Computed values

1. Ag5Sb3 (space group Cmmm): r²SCAN intraband plasma frequency 5.71 eV, vF,rms 9.05 ×10⁵ m/s, product of resistivity and mean free path 14.4 ×10⁻¹⁶ Ω m², minimum plasma energy ħω_p 4.99 eV, largest intraband plasma frequency 6.32 eV, resistivity scaling figure of merit ρλ for the best axis 11.6 ×10⁻¹⁶ Ω m²
2. intermetallic LaY5In6 (space group Immm, No. 71): r²SCAN intraband plasma frequency 3.30 eV, vF,rms 4.94 ×10⁵ m/s, product of resistivity and mean free path 25.6 ×10⁻¹⁶ Ω m², minimum plasma energy ħω_p 3.08 eV, largest intraband plasma frequency 3.53 eV, resistivity scaling figure of merit ρλ for the best axis 22.7 ×10⁻¹⁶ Ω m²
3. L12 AgAu3 (space group Pm-3m): r²SCAN intraband plasma frequency 8.53 eV, vF,rms 13.6 ×10⁵ m/s, product of resistivity and mean free path 9.56 ×10⁻¹⁶ Ω m²
4. As10 Te3 (space group R-3m, No. 166): r2SCAN+rVV10 intraband plasma frequency 1.59 eV, vF,rms 5.39 ×10⁵ m/s, product of resistivity and mean free path 110 ×10⁻¹⁶ Ω m², minimum plasma energy ħω_p 1.36 eV, largest intraband plasma frequency 1.70 eV, resistivity scaling figure of merit ρλ for the best axis 101 ×10⁻¹⁶ Ω m²